Calculated properties

tetragonal barium chromate(110) surface [No. 141], 5.6 Å thick film | SCAN+rVV10 | valence band maximum below the vacuum level: 7.08 eV
B2Ta2W, (100)-oriented film, ≈12-Å-thick layer with the outermost Ta substituted by Ti, indices in the ordered crystal's lattice basis | r2SCAN | density of states within about 0.2 eV of the Fermi energy: 0.470 states/eV per atom
Cs2LiCrI6 [P-3m1] | r2SCAN | highest spin moment of any atom: 3.196 Bohr magnetons
TaNb11 [Immm], (001) surface, 14.8 Å film | MACE-MPA-0 (machine-learned potential) | surface energy γ: 2.23 J/m²